With r2SCAN+rVV10, we obtain for C12H10Li2O6 [No. 15] an elastic constant (C11) of 139 GPa, an elastic constant (C12) of 8.5 GPa, an elastic constant (C13) of 15.8 GPa, an elastic constant (C22) of 33.9 GPa, an elastic constant (C23) of 18.7 GPa and an elastic constant (C33) of 30.3 GPa. With DFT-r2SCAN, we obtain for Y2HfO5 [No. 62] an elastic constant (C44) of 97.1 GPa, an elastic constant (C55) of 47.0 GPa and an elastic constant (C66) of 60.7 GPa. With r2SCAN+rVV10, we obtain for ordered Y2Se0.5S2.5 [No. 71] an elastic constant (C11) of 137 GPa, an elastic constant (C12) of 49.2 GPa, an elastic constant (C13) of 50.7 GPa, an elastic constant (C22) of 140 GPa, an elastic constant (C23) of 41.7 GPa and an elastic constant (C33) of 133 GPa. With DFT-r2SCAN, we obtain for ScHfGe4 [No. 38] an elastic constant (C11) of 220 GPa, an elastic constant (C12) of 73.5 GPa, an elastic constant (C13) of 59.7 GPa, an elastic constant (C22) of 191 GPa, an elastic constant (C23) of 59.2 GPa and an elastic constant (C33) of 136 GPa. Calculations on RhInSn [F-43m] with DFT-r2SCAN yield an elastic constant (C11) of 159 GPa, an elastic constant (C12) of 90.6 GPa and an elastic constant (C44) of 36.7 GPa. Calculations on C18H20N2Se2 [No. 2] with r2SCAN+rVV10 yield an elastic constant (C11) of 17.4 GPa, an elastic constant (C12) of 7.8 GPa, an elastic constant (C13) of 13.4 GPa, an elastic constant (C22) of 20.6 GPa, an elastic constant (C23) of 7.6 GPa and an elastic constant (C33) of 22.7 GPa. Calculations on TaNbWMo [F-43m] with DFT-r2SCAN yield an elastic constant (C11) of 391 GPa, an elastic constant (C12) of 166 GPa and an elastic constant (C44) of 59.5 GPa. Calculations on Y3MgAu2 [No. 123] with DFT-r2SCAN yield an elastic constant (C11) of 107 GPa, an elastic constant (C12) of 54.7 GPa, an elastic constant (C13) of 52.1 GPa, an elastic constant (C33) of 64.2 GPa, an elastic constant (C44) of 34.6 GPa and an elastic constant (C66) of 35.3 GPa.